Simulation summary

formula	case	functional	remark	lowest-energy removal cost among the sites examined, any ligands taken off the surface [eV]
H-terminated Si(100)-(2×1), one H per dimer atom, after substituting I for 3.4 H per nm²	removal of one surface atom as SiI4(g), surface area of 1.18 nm² per cell	RPBE//r2SCAN+rVV10	not checked against measurements; an upper bound	5.94